Computed values

Fe₇Pt₃PdNi₃ [P4mm, #99]
functional: r2SCAN
density of states N(E) averaged over approximately EF ± 0.4 eV: 0.691 states/eV per atom
spin polarisation in the vicinity of the Fermi level: -57.72 %
Voigt–Reuss–Hill shear modulus: 80.95 GPa
Young's modulus E in the Hill approximation: 213.9 GPa
C11: 341.0 GPa
C12: 95.57 GPa

MnCo₇ [Fm3̄m, #225]
functional: PBEsol
lattice constant a: 6.954 angstrom
volumetric mass density: 9.232 g/cm3
⟨dNN⟩: 2.459 angstrom
shortest Mn nearest-neighbour distance: 2.459 angstrom
longest Mn bond length in the first coordination shell: 2.459 angstrom

Mg₂ZnSe₂Te [I4̄m2, #119], +3.38% shear strain between [100] and [001]
functional: HSE06
calculated lowest direct bandgap: 2.562 eV
E_strained − E_unstrained: 2.222 meV atom⁻¹
shear stress: 0.775 GPa

ordered Hf₀.₅Zr₀.₅V₃Ge₂ [Amm2, #38]
functional: r²SCAN+D3(BJ)
remark: doubtful: the average over energy may be far from the value at the Fermi level itself, and can even change the other way
density of states N(E) averaged over approximately EF ± 0.4 eV: 0.481 states/eV per atom